| crystal | case | functional | remark | core-level Hf 4f7/2 binding-energy shift (relative to the substrate's own line) [eV] |
|---|---|---|---|---|
| hydroxylated monoclinic HfO2(001), with 7.6 bridging OH per nm² | surface Hf atom (bonded to 6 O, and to N of the adsorbate; 1.0 Å below the adsorbate-free surface's top heavy atom; one of 2 alike) beside the adsorbed product of the step O-H* + ZrCp(NMe2)3 → O-Zr(C5H5)(NMe2)2* + HNMe2, coverage 0.95 per nm² | PBEsol ΔSCF on r2SCAN+rVV10 geometries | its lab check passed, but had no case like this; the product may have lower forms; less sure for a transition metal in a compound | 0.08 |